Calculated properties

## Gd2SiO4(CO3) (P-1)
r2SCAN results
second-order elastic constant C44: 37.1 GPa
second-order elastic constant C55: 65.7 GPa
second-order elastic constant C66: 49.7 GPa
second-order elastic constant C14: 10.9 GPa
second-order elastic constant C15: -2.2 GPa
second-order elastic constant C16: -2.2 GPa

## CaSe₂ (#15)
r2SCAN+rVV10 results
second-order elastic constant C44: 32.5 GPa
second-order elastic constant C55: 11.0 GPa
second-order elastic constant C66: 32.0 GPa
second-order elastic constant C15: 1.7 GPa
second-order elastic constant C25: 6.1 GPa
second-order elastic constant C35: 1.8 GPa

## Ag7SbSe6 (R3)
r2SCAN results
second-order elastic constant C11: 73.1 GPa
second-order elastic constant C12: 42.6 GPa
second-order elastic constant C13: 45.5 GPa
second-order elastic constant C33: 75.0 GPa
second-order elastic constant C44: 3.7 GPa
second-order elastic constant C14: 4.8 GPa

## SrLa2Si2 (P4/mbm)
r2SCAN results
second-order elastic constant C11: 89.9 GPa
second-order elastic constant C12: 44.4 GPa
second-order elastic constant C13: 27.6 GPa
second-order elastic constant C33: 100 GPa
second-order elastic constant C44: 38.2 GPa
second-order elastic constant C66: 40.8 GPa